DFT results

- TiFe2Cd (space group P4/mmm): r2SCAN meta-GGA (remark: doubtful) polycrystalline longitudinal sound velocity 4.773 km s⁻¹, S-wave velocity of the polycrystalline material 2.610 km s⁻¹, Debye characteristic temperature from elastic data 350.3 K
- Ti5Rh4Co (space group P4/mmm): WC average DOS within approximately ±0.2 eV of the Fermi level 1.133 states/eV per atom, spin polarization near E_F 1.19 %
- Sc3AlO (space group Pm-3m): GGA-PBEsol (remark: without LO-TO splitting) highest optical phonon frequency at Γ 508 cm⁻¹
- high-temperature BaSiO3, biaxially strained by +1.2% in the (001) plane: rigid-ion Morse (force field) V/N 16.7 A^3/atom
- Mn2Ru3Pt2Ni3 (space group P4/mmm): DFT-LDA average DOS within approximately ±0.2 eV of the Fermi level 1.319 states/eV per atom, spin polarization near E_F 2.45 %, maximum atom-resolved spin moment 2.131 Bohr magnetons
- Co2PtNiN (space group P4/mmm), at 10 GPa: HSE06 hybrid DFT magnetic moment per atom 0.97 μB per atom
- Th4N2Bi2SO (space group C222), biaxially strained by +1.5% in the (100) plane: M06-HF calculated minimum direct band gap 5.106 eV
- GaScN2 (space group P-3m1), on the lattice of GaAlN2: HSE06+D3 calculated VBM–CBM gap 3.41 eV
- La2SiO5 (space group C2/c), biaxially strained by -1.5% in the (001) plane: r2SCAN meta-GGA average electron effective mass 0.81 m₀
- CuHg2ScSe4 (space group Cm): DFT-LDA (remark: doubtful: it includes the strain energy of another functional's geometry) E_f -0.53 eV atom⁻¹
- Ge7S5Se2 (space group C2/m): MACE-MPA-0 (machine-learned potential) E_f -0.20 eV atom⁻¹
- CsKGe2As2 (space group P3m1): HSE06 hybrid DFT calculated VBM–CBM gap 0.54 eV
- NaNiTi2F11 (space group C2/m): PBE+U V/N 13.0 A^3/atom
- TiMnFe2Ir2Al2 (space group I-4): r2SCAN meta-GGA (remark: doubtful: it includes the strain energy of another functional's geometry) total energy minus that of the P-4m2 configuration in which 100% of pairs are unlike 27.77 meV per atom
- BaCu2SiTe4 (space group I222): DFT-LDA (remark: doubtful: the gap is so narrow that the bands may be crossed or inverted) calculated minimum direct band gap 0.029 eV
- Ru6BSi2 (space group P-62m): PET-OMat-S (machine-learned potential) V/N 12.6 A^3/atom